{"compound": "Y-Zn-Al compound YZn2Al", "space_group": "R-3m", "method": "r2SCAN", "electronic density of states near the Fermi level (within about 0.2 eV) [states/eV per atom]": 0.460, "mean Fermi velocity ⟨vF⟩ [10⁵ m/s]": 6.776, "isotropically averaged Drude plasma energy [eV]": 5.401, "ħω_p,ab [eV]": 5.429, "unscreened plasma frequency along c [eV]": 5.346, "ρ × λ (directional average) [10⁻¹⁶ Ω m²]": 12.18}
{"compound": "HfTaSi", "space_group": "Ima2", "system": "on the lattice of HfZrSi", "method": "LDA", "electronic density of states near the Fermi level (within about 0.2 eV) [states/eV per atom]": 0.612}
{"compound": "hafnium zirconium molybdenum germanide (HfZrMo2Ge2)", "space_group": "I4mm", "method": "HISS", "electronic density of states near the Fermi level (within about 0.2 eV) [states/eV per atom]": 0.391}
{"compound": "cobalt iridium germanide (CoIrGe2)", "space_group": "Pmn2_1", "method": "PBEsol", "electronic density of states near the Fermi level (within about 0.2 eV) [states/eV per atom]": 0.778}
{"compound": "Mg-Y-Cu compound MgYCu4", "space_group": "F-43m", "system": "with the lattice vectors of MgYCo4", "method": "r2SCAN", "electronic density of states near the Fermi level (within about 0.2 eV) [states/eV per atom]": 0.418}
{"compound": "Mg-Zr-Ti compound MgZr2Ti", "space_group": "P4/mmm", "method": "PBEsol+SOC", "electronic density of states near the Fermi level (within about 0.2 eV) [states/eV per atom]": 0.947}
{"compound": "YFe2Si2", "space_group": "I4/mmm", "method": "HSE06", "electronic density of states near the Fermi level (within about 0.2 eV) [states/eV per atom]": 0.433}
{"compound": "tantalum antimonide (Ta3Sb)", "space_group": "Pm-3m", "method": "BEEF-vdW", "remark": "doubtful", "electronic density of states near the Fermi level (within about 0.2 eV) [states/eV per atom]": 0.292, "mean Fermi velocity ⟨vF⟩ [10⁵ m/s]": 3.397}
{"compound": "Ba-Ca-Au-Ga compound BaCaAuGa", "space_group": "R3m", "method": "r²SCAN+SOC", "electronic density of states near the Fermi level (within about 0.2 eV) [states/eV per atom]": 0.629}
{"compound": "full-Heusler Co2MnSb", "system": "pressure: 3 GPa", "method": "PBEsol", "electronic density of states near the Fermi level (within about 0.2 eV) [states/eV per atom]": 0.805, "mean Fermi velocity ⟨vF⟩ [10⁵ m/s]": 2.573, "degree of spin polarisation around EF [%]": -46.32, "maximum site-projected spin moment [Bohr magnetons]": 3.382}
{"compound": "Pd-Au-Ag-In compound PdAuAgIn", "space_group": "Pmmm", "system": "with the lattice vectors of PdAuCuIn", "method": "MS-B86bl", "electronic density of states near the Fermi level (within about 0.2 eV) [states/eV per atom]": 0.353, "mean Fermi velocity ⟨vF⟩ [10⁵ m/s]": 8.023}
{"compound": "W-Pt-Cu compound WPt2Cu", "space_group": "P4/mmm", "system": "ε_biax = -1.5% in the (100) plane", "method": "HSE06", "electronic density of states near the Fermi level (within about 0.2 eV) [states/eV per atom]": 0.287, "mean Fermi velocity ⟨vF⟩ [10⁵ m/s]": 7.603, "strain energy per atom [meV per atom]": 10.01, "average of the two in-plane principal stresses (tension taken as positive) [GPa]": -7.524}
{"compound": "Ru-Co-Al compound Ru2CoAl3", "space_group": "Cmmm", "method": "LDA", "electronic density of states near the Fermi level (within about 0.2 eV) [states/eV per atom]": 0.745}
{"compound": "Cr3Si-type V3Au", "system": "with the lattice vectors of V3Ga", "method": "HSE06", "electronic density of states near the Fermi level (within about 0.2 eV) [states/eV per atom]": 0.476, "degree of spin polarisation around EF [%]": 45.88, "maximum site-projected spin moment [Bohr magnetons]": 0.646}
{"compound": "Ca3PN3", "space_group": "P4/mmm", "method": "rSCAN", "electronic density of states near the Fermi level (within about 0.2 eV) [states/eV per atom]": 0.377}
{"compound": "rubidium sodium cadmium fluoride (RbNaCdF6)", "space_group": "P312", "system": "+1.5% [11-20]/[0001] shear strain", "method": "HSE06", "remark": "doubtful: the cell isn't fully relaxed", "electronic density of states near the Fermi level (within about 0.2 eV) [states/eV per atom]": 1.169, "strain energy per atom [meV per atom]": -0.320, "shear stress component [GPa]": 0.434}